Calculated properties

At the PBEsol level, IrCo₂Ni₂Al₅ (P4mm, no. 99) shows a min. optical phonon freq. at Γ (imag. as negative) of 84.35 1/cm.